Simulation summary

Task: estimate the r2SCAN meta-GGA result for ScTi9N9 [P-1] (remark: the crystal is unstable).
Answer: −ΔE_rxn with solid Ni 0.41 eV per Ni atom

Q: What does r2SCAN meta-GGA give for TaZrC2 [R-3m, no. 166]?
A: The −ΔE_rxn with solid Ni is 0.00 eV per Ni atom and the relative mass increase Δm/m0 for the first Ni uptake step is 0.0 %.

Q: What does r2SCAN meta-GGA give for Ti4CN3 [R-3m, no. 166]?
A: The −ΔE_rxn with solid Ni is 0.00 eV per Ni atom and the relative mass increase Δm/m0 for the first Ni uptake step is 0.0 %.

Q: What does r2SCAN meta-GGA give for Sc5O2 [C2/c] (remark: the crystal is unstable)?
A: The −ΔE_rxn with solid Ni is 1.30 eV per Ni atom.